DFT results

Compound & System & Theory & Remark & Energy change of the surface reaction, each species adsorbed on its own [eV] \\
\hline
the reaction CN* → C* + N* on Al/Ni-terminated NiAl(110) precovered with 10.7 O per nm² & 0.94 nm² cell & optB88-vdW//rev-vdW-DF2 & not checked against measurements; the surface itself rearranges & -0.20 \\